{"compound": "Ta₂Te₂Se", "space_group": "C2/m", "system": "2D slab, 1 layer", "method": "HSE06+D3(BJ)", "remark": "doubtful: it includes the strain energy of another functional's geometry", "heat of formation [eV per atom]": -0.37}